Calculated properties

HSEsol gives the (11-20) face of AlSiCN (No. 156) (7.7 Å slab) a computed minimum direct band gap of 3.054 eV.
HISS predicts that InGa4NAs4 (No. 160) has a computed minimum direct band gap of 0.210 eV.
HSE06+D3(BJ) gives a 2D sheet of Ga6Se5S (No. 8) (1 ML) a computed minimum direct band gap of 3.050 eV.
HISS gives the (0 1 0) face of Pb5S3Te2 (No. 166) (8.7 Å slab) a computed minimum direct band gap of 1.912 eV.
HSE06 hybrid DFT gives the (100) surface of Na2LiPSe4 (I-4) (14.2 Å film) a computed minimum direct band gap of 2.541 eV.
HSE06 hybrid DFT predicts that the (1 0 0) face of KLiS (No. 129) (8.5 Å slab) has a computed minimum direct band gap of 3.269 eV.
r2SCAN meta-GGA gives the (1 1 0) face of B2NP (No. 26) (5.0 Å slab) a computed minimum direct band gap of 2.491 eV.
r²SCAN+D3(BJ) predicts that copper aluminum telluride (No. 6) has a computed minimum direct band gap of 1.142 eV. In the lab, CuAlTe2 (I-42d) shows a band gap of 2.06 eV (approximate).
sX-LDA predicts that the (0 0 1) face of MgCuP (No. 129) (18.3 Å slab) has a computed minimum direct band gap of 0.671 eV.
HISS predicts that TlCdInBr6 (No. 149) has a computed minimum direct band gap of 3.865 eV.
HSE06 hybrid DFT predicts that a (100) film of Ba2OHI (about 12 Å thick (on the ordered crystal's own axes), with Pb for the outermost Ba) has a computed minimum direct band gap of 3.109 eV.
HSE06 hybrid DFT predicts that the (11-20) surface of InBSb2 (P3m1) (4.0 Å film) has a computed minimum direct band gap of 1.310 eV.
HSE06 hybrid DFT gives the (010) surface of Tl3Cd2I7 (Pbam) (22.1 Å film) a computed minimum direct band gap of 2.666 eV.
r2SCAN meta-GGA gives the (100) surface of MgZn2Te3 (I-4m2) (10.9 Å film) a computed minimum direct band gap of 2.344 eV.
HISS+SOC predicts that the (0 1 0) face of SnPtO4 (No. 65) (13.2 Å slab) has a computed minimum direct band gap of 1.664 eV.
HSE06 hybrid DFT gives the (0 1 0) face of Be2HgZnS4 (No. 8) (9.2 Å slab) a computed minimum direct band gap of 3.163 eV.